When NiVO4 [Cmcm] is calculated with r²SCAN+U, the density is 4.31 g/cm³.
We ran r²SCAN+rVV10 on MnCr2TiS6 [P-31m] and found that its computed band gap is 0.69 eV.